{"formula": "triclinic BaSrZnCd₃Al₂Si₂", "sg": "P1, #1", "xc": "r2SCAN", "mean Ba–neighbor distance (16 nearest neighbors) [Å]": 3.530}
{"formula": "BaCaAu4Si4", "sg": "Cmmm", "xc": "r2SCAN", "mean Ba–neighbor distance (16 nearest neighbors) [Å]": 3.387}